Computed values

According to ωB97X-D3(BJ), the transition state of the gas-phase reaction Al(CH3CH(CH3)O)(CH3)2 + Si(OCH3)(OSiH3)3 → Al(OSi(OSiH3)3)(CH3CH(CH3)O)(CH3) + C2H6 (singlet path; second reactant: a molecular model of a methoxy group; surface modeled: silica) has a C-C distance (forming bond) of 2.42 Å and a C-C Mayer bond order (forming bond) of 0.37.

According to ωB97X-D3(BJ), gaseous CH2FCH2⁺ (singlet, rearranged, cation of: 2-fluoroethyl radical) has a C-C distance of 1.430 Å, a shortest C-H distance of 1.088 Å and a shortest C-F distance of 1.253 Å.

According to ωB97X-D3(BJ), gaseous C2H5 (name: ethyl radical) has a C-C distance of 1.487 Å, a shortest C-H bond length of 1.083 Å and a longest C-H bond length of 1.101 Å.

At the ωB97X-D3(BJ) level, gaseous C2F⁺ (triplet, cation of: fluoroethynyl radical) shows a C-C distance of 1.374 Å, a C-F bond length of 1.205 Å and a C-C-F angle of 166 degrees.